Calculated properties

formula	space group	functional	long-time d-shell moment in the paramagnet (maximum over sites) [μB]	highest instantaneous on-site magnetic moment of the d electrons [μB]
SrPdCl6	R-3m, no. 166	PBEsol+DMFT	0.000	1.064